Simulation summary

β-Si$_3$N$_4$, O–Al defect pair ($\mathrm{O_{i}}$–$\mathrm{Al_{Si}}$), lowest-energy structure taken separately for each charge; DD-r²SCAN (remark: the supercell may bias an open shell's anisotropy; not checked against measurements); lowest eigenvalue of the elastic dipole tensor in charge state 0 (positive for lattice expansion) 9.2 eV; intermediate eigenvalue of the elastic dipole tensor in charge state 0 (positive for lattice expansion) 10.7 eV; highest principal component of the elastic dipole tensor, P$_{max}$ (charge state 0, positive for expansion of the host) 14.2 eV
beta-SiC, vacancy–N defect pair ($\mathrm{v_{C}}$–$\mathrm{N_{C}}$), lowest-energy structure taken separately for each charge; HSE06 (remark: not checked against measurements); lowest eigenvalue of the elastic dipole tensor in charge state 0 (positive for lattice expansion) -26.1 eV; intermediate eigenvalue of the elastic dipole tensor in charge state 0 (positive for lattice expansion) -1.4 eV; highest principal component of the elastic dipole tensor, P$_{max}$ (charge state 0, positive for expansion of the host) 15.1 eV
fcc Ir (Fm$\bar{3}$m), vacancy–Ge defect pair ($\mathrm{v_{Ir}}$–$\mathrm{Ge_{Ir}}$), ground-state configuration along the migration path; r2SCAN (remark: the same calculation in PBEsol missed its lab check); lowest principal elastic dipole moment (positive sign: defect expands the lattice) -11.9 eV; second-largest principal component of the elastic dipole tensor (positive if the defect expands the lattice) -11.0 eV; maximum eigenvalue of the elastic dipole tensor P$_{ij}$ (positive = expansive) -10.5 eV
monoclinic ZrO$_2$ (P2$_1$/c), As substituting for O, lowest-energy structure taken separately for each charge; r2SCAN (remark: not checked against measurements); lowest principal value of the defect elastic dipole, q = -1, Fermi energy at the valence-band maximum (expansion positive) -1.6 eV; median eigenvalue of P$_{ij}$ for q = -1 and E$_F$ = E$_v$ (positive = lattice expansion) 12.4 eV; highest principal component of the elastic dipole tensor, P$_{max}$ (charge state -1, Fermi level at the valence band maximum, positive for expansion of the host) 28.0 eV
wurtzite ZnO, vacancy–Al defect pair ($\mathrm{v_{Zn}}$–$\mathrm{Al_{Zn}}$), lowest-energy structure taken separately for each charge; HSE06 (remark: not checked against measurements); lowest principal value of the defect elastic dipole, q = +1, Fermi energy at the valence-band maximum (expansion positive) 0.6 eV; median eigenvalue of P$_{ij}$ for q = +1 and E$_F$ = E$_v$ (positive = lattice expansion) 1.9 eV; highest principal component of the elastic dipole tensor, P$_{max}$ (charge state +1, Fermi level at the valence band maximum, positive for expansion of the host) 2.8 eV
cubic Y$_2$O$_3$ (Ia$\bar{3}$), H–N defect pair ($\mathrm{H_{i}}$–$\mathrm{N_{O}}$), lowest-energy structure taken separately for each charge; HSE06 (remark: the pair may not be bound; not checked against measurements); lowest principal value of the defect elastic dipole, q = -2, Fermi energy at the valence-band maximum (expansion positive) 5.5 eV; median eigenvalue of P$_{ij}$ for q = -2 and E$_F$ = E$_v$ (positive = lattice expansion) 8.1 eV; highest principal component of the elastic dipole tensor, P$_{max}$ (charge state -2, Fermi level at the valence band maximum, positive for expansion of the host) 9.9 eV
α-Al2O3 (R-3c), Fe on Al's site, in its lowest form at each charge; DD-r²SCAN (remark: the supercell may bias an open shell's anisotropy; not checked against measurements); lowest principal value of the defect elastic dipole, q = +1, Fermi energy at the valence-band maximum (expansion positive) -3.0 eV; median eigenvalue of P$_{ij}$ for q = +1 and E$_F$ = E$_v$ (positive = lattice expansion) -1.7 eV; highest principal component of the elastic dipole tensor, P$_{max}$ (charge state +1, Fermi level at the valence band maximum, positive for expansion of the host) 6.3 eV
α-quartz SiO2 (P3221), interstitial As, in the lowest form on its migration path; r2SCAN (remark: a rival form or path lies close; depends on the cell's size; not checked against measurements); lowest principal value of the defect elastic dipole, q = -1, Fermi energy at the valence-band maximum (expansion positive) 1.9 eV; median eigenvalue of P$_{ij}$ for q = -1 and E$_F$ = E$_v$ (positive = lattice expansion) 11.9 eV; highest principal component of the elastic dipole tensor, P$_{max}$ (charge state -1, Fermi level at the valence band maximum, positive for expansion of the host) 16.1 eV
alpha-Ti (P6$_3$/mmc), Sc at a substitutional site; PBEsol (remark: this method missed its lab check); lowest principal elastic dipole moment (positive sign: defect expands the lattice) 3.1 eV; second-largest principal component of the elastic dipole tensor (positive if the defect expands the lattice) 4.1 eV; maximum eigenvalue of the elastic dipole tensor P$_{ij}$ (positive = expansive) 4.1 eV
2H-AlN, Ni substituting for Al, lowest-energy structure taken separately for each charge; DD-r²SCAN (remark: not checked against measurements); lowest principal value of the defect elastic dipole, q = -2, Fermi energy at the valence-band maximum (expansion positive) -4.1 eV; median eigenvalue of P$_{ij}$ for q = -2 and E$_F$ = E$_v$ (positive = lattice expansion) 15.7 eV; highest principal component of the elastic dipole tensor, P$_{max}$ (charge state -2, Fermi level at the valence band maximum, positive for expansion of the host) 15.7 eV
cubic CaF$_2$, O substituting for F, lowest-energy structure taken separately for each charge; HSE06 (remark: the supercell may bias an open shell's anisotropy; not checked against measurements); lowest eigenvalue of the elastic dipole tensor in charge state 0 (positive for lattice expansion) -1.6 eV; intermediate eigenvalue of the elastic dipole tensor in charge state 0 (positive for lattice expansion) 2.6 eV; highest principal component of the elastic dipole tensor, P$_{max}$ (charge state 0, positive for expansion of the host) 2.6 eV
zinc-blende GaP (F-43m), Co on Ga's site, in its lowest form at each charge; HSE06 (remark: not checked against measurements); lowest eigenvalue of the elastic dipole tensor in charge state 0 (positive for lattice expansion) -5.9 eV; intermediate eigenvalue of the elastic dipole tensor in charge state 0 (positive for lattice expansion) 0.4 eV; highest principal component of the elastic dipole tensor, P$_{max}$ (charge state 0, positive for expansion of the host) 0.4 eV
MnP-type NiSi (Pnma), Rh on Ni's site; r2SCAN (remark: not checked against measurements); lowest principal elastic dipole moment (positive sign: defect expands the lattice) 4.2 eV; second-largest principal component of the elastic dipole tensor (positive if the defect expands the lattice) 5.3 eV; maximum eigenvalue of the elastic dipole tensor P$_{ij}$ (positive = expansive) 6.5 eV
InGaZnO$_4$ (P2/m), Co substituting for Ga, cation-ordered phase, lowest-total-energy configuration at each defect charge; DD-r²SCAN (remark: the supercell may bias an open shell's anisotropy; not checked against measurements); lowest eigenvalue of the elastic dipole tensor in charge state 0 (positive for lattice expansion) -0.3 eV; intermediate eigenvalue of the elastic dipole tensor in charge state 0 (positive for lattice expansion) 0.4 eV; highest principal component of the elastic dipole tensor, P$_{max}$ (charge state 0, positive for expansion of the host) 1.2 eV
wurtzite GaN (P6$_3$mc), interstitial Pd atom, ground-state configuration along the migration path; r2SCAN (remark: not checked against measurements); lowest eigenvalue of the elastic dipole tensor in charge state 0 (positive for lattice expansion) 21.4 eV; intermediate eigenvalue of the elastic dipole tensor in charge state 0 (positive for lattice expansion) 24.5 eV; highest principal component of the elastic dipole tensor, P$_{max}$ (charge state 0, positive for expansion of the host) 30.8 eV
diamond cubic Si (Fd-3m), interstitial W, in the lowest form on its migration path; r2SCAN (remark: this method missed its lab check); lowest principal value of the defect elastic dipole, q = +1, Fermi energy at the valence-band maximum (expansion positive) 2.6 eV; median eigenvalue of P$_{ij}$ for q = +1 and E$_F$ = E$_v$ (positive = lattice expansion) 2.9 eV; highest principal component of the elastic dipole tensor, P$_{max}$ (charge state +1, Fermi level at the valence band maximum, positive for expansion of the host) 2.9 eV
A-type La$_2$O$_3$, interstitial Ni atom, ground-state configuration along the migration path; HSE06 (remark: not checked against measurements); lowest eigenvalue of the elastic dipole tensor in charge state 0 (positive for lattice expansion) 12.3 eV; intermediate eigenvalue of the elastic dipole tensor in charge state 0 (positive for lattice expansion) 15.7 eV; highest principal component of the elastic dipole tensor, P$_{max}$ (charge state 0, positive for expansion of the host) 21.0 eV
beta-Ga$_2$O$_3$, C–C defect pair ($\mathrm{C_{O}}$–$\mathrm{C_{O}}$), lowest-energy structure taken separately for each charge; r2SCAN (remark: not checked against measurements); lowest principal value of the defect elastic dipole, q = +2, Fermi energy at the valence-band maximum (expansion positive) 2.2 eV; median eigenvalue of P$_{ij}$ for q = +2 and E$_F$ = E$_v$ (positive = lattice expansion) 12.0 eV; highest principal component of the elastic dipole tensor, P$_{max}$ (charge state +2, Fermi level at the valence band maximum, positive for expansion of the host) 17.9 eV
monoclinic HfO$_2$, H–Si defect pair ($\mathrm{H_{i}}$–$\mathrm{Si_{Hf}}$), lowest-energy structure taken separately for each charge; r2SCAN (remark: not checked against measurements); lowest principal value of the defect elastic dipole, q = -1, Fermi energy at the valence-band maximum (expansion positive) 5.9 eV; median eigenvalue of P$_{ij}$ for q = -1 and E$_F$ = E$_v$ (positive = lattice expansion) 11.4 eV; highest principal component of the elastic dipole tensor, P$_{max}$ (charge state -1, Fermi level at the valence band maximum, positive for expansion of the host) 14.9 eV
B20 CoSi (P213), Ga on Si's site; PBEsol (remark: not checked against measurements); lowest principal elastic dipole moment (positive sign: defect expands the lattice) 3.5 eV; second-largest principal component of the elastic dipole tensor (positive if the defect expands the lattice) 3.5 eV; maximum eigenvalue of the elastic dipole tensor P$_{ij}$ (positive = expansive) 5.9 eV
sinoite (Si$_2$N$_2$O), H–B defect pair ($\mathrm{H_{i}}$–$\mathrm{B_{Si}}$), lowest-energy structure taken separately for each charge; DD-r²SCAN (remark: the supercell may bias an open shell's anisotropy; not checked against measurements); lowest principal value of the defect elastic dipole, q = +1, Fermi energy at the valence-band maximum (expansion positive) -15.2 eV; median eigenvalue of P$_{ij}$ for q = +1 and E$_F$ = E$_v$ (positive = lattice expansion) -10.1 eV; highest principal component of the elastic dipole tensor, P$_{max}$ (charge state +1, Fermi level at the valence band maximum, positive for expansion of the host) -8.3 eV
α-quartz GeO$_2$ (P3$_1$21), interstitial N atom, ground-state configuration along the migration path; PBEsol (remark: a rival form or path lies close; not checked against measurements); lowest principal value of the defect elastic dipole, q = -1, Fermi energy at the valence-band maximum (expansion positive) -4.8 eV; median eigenvalue of P$_{ij}$ for q = -1 and E$_F$ = E$_v$ (positive = lattice expansion) 3.6 eV; highest principal component of the elastic dipole tensor, P$_{max}$ (charge state -1, Fermi level at the valence band maximum, positive for expansion of the host) 4.0 eV
ordered Hf$_{0.5}$Zr$_{0.5}$O$_2$ (Pc), H–W defect pair ($\mathrm{H_{i}}$–$\mathrm{W_{Hf}}$), ordered phase of the alloy, minimum-energy defect configuration at each q; HSE06 (remark: the supercell may bias an open shell's anisotropy; not checked against measurements); lowest principal value of the defect elastic dipole, q = -1, Fermi energy at the valence-band maximum (expansion positive) -1.9 eV; median eigenvalue of P$_{ij}$ for q = -1 and E$_F$ = E$_v$ (positive = lattice expansion) 2.9 eV; highest principal component of the elastic dipole tensor, P$_{max}$ (charge state -1, Fermi level at the valence band maximum, positive for expansion of the host) 12.1 eV
cubic In$_2$O$_3$, vacancy–S defect pair ($\mathrm{v_{O}}$–$\mathrm{S_{O}}$), ground-state configuration along the migration path; r2SCAN (remark: a rival form or path lies close; not checked against measurements); lowest principal value of the defect elastic dipole, q = +2, Fermi energy at the valence-band maximum (expansion positive) 4.0 eV; median eigenvalue of P$_{ij}$ for q = +2 and E$_F$ = E$_v$ (positive = lattice expansion) 12.4 eV; highest principal component of the elastic dipole tensor, P$_{max}$ (charge state +2, Fermi level at the valence band maximum, positive for expansion of the host) 20.4 eV
c-BN, H–vacancy defect pair ($\mathrm{H_{i}}$–$\mathrm{v_{B}}$), lowest-energy structure taken separately for each charge; HSE06 (remark: not checked against measurements); lowest principal value of the defect elastic dipole, q = -1, Fermi energy at the valence-band maximum (expansion positive) 2.6 eV; median eigenvalue of P$_{ij}$ for q = -1 and E$_F$ = E$_v$ (positive = lattice expansion) 5.4 eV; highest principal component of the elastic dipole tensor, P$_{max}$ (charge state -1, Fermi level at the valence band maximum, positive for expansion of the host) 9.6 eV
alpha-MoSi$_2$ (I4/mmm), S substituting for Si; RPBE (remark: not checked against measurements); lowest principal elastic dipole moment (positive sign: defect expands the lattice) -0.5 eV; second-largest principal component of the elastic dipole tensor (positive if the defect expands the lattice) 2.2 eV; maximum eigenvalue of the elastic dipole tensor P$_{ij}$ (positive = expansive) 2.2 eV
C54 TiSi$_2$, missing Si atom; r2SCAN (remark: not checked against measurements); lowest principal elastic dipole moment (positive sign: defect expands the lattice) -1.6 eV; second-largest principal component of the elastic dipole tensor (positive if the defect expands the lattice) -1.1 eV; maximum eigenvalue of the elastic dipole tensor P$_{ij}$ (positive = expansive) 2.2 eV
MgO (Fm-3m), F on O's site next to interstitial H, in its lowest form at each charge; r2SCAN (remark: not checked against measurements); lowest eigenvalue of the elastic dipole tensor in charge state 0 (positive for lattice expansion) 8.2 eV; intermediate eigenvalue of the elastic dipole tensor in charge state 0 (positive for lattice expansion) 8.2 eV; highest principal component of the elastic dipole tensor, P$_{max}$ (charge state 0, positive for expansion of the host) 18.4 eV
zircon-type ZrSiO$_4$, interstitial H atom, lowest-energy structure taken separately for each charge; HSE06 (remark: not checked against measurements); lowest principal value of the defect elastic dipole, q = -1, Fermi energy at the valence-band maximum (expansion positive) -2.6 eV; median eigenvalue of P$_{ij}$ for q = -1 and E$_F$ = E$_v$ (positive = lattice expansion) 4.4 eV; highest principal component of the elastic dipole tensor, P$_{max}$ (charge state -1, Fermi level at the valence band maximum, positive for expansion of the host) 13.4 eV
diamond (C), Hg at a substitutional site, lowest-energy structure taken separately for each charge; r2SCAN (remark: the spin is unsure); lowest eigenvalue of the elastic dipole tensor in charge state 0 (positive for lattice expansion) 42.9 eV; intermediate eigenvalue of the elastic dipole tensor in charge state 0 (positive for lattice expansion) 43.3 eV; highest principal component of the elastic dipole tensor, P$_{max}$ (charge state 0, positive for expansion of the host) 58.3 eV